{"compound": "CH3O coadsorbed with EtCp on Ru(0001) (EtCp preadsorbed at 1.3 nm⁻²)", "system": "simulation cell of 1.59 nm² in the surface plane", "method": "rev-vdW-DF2", "q_ads (Bader) [e]": -0.51, "work-function difference between the surface with and without the adsorbate [eV]": -0.21, "highest harmonic wavenumber of the adsorbate [1/cm]": 2984}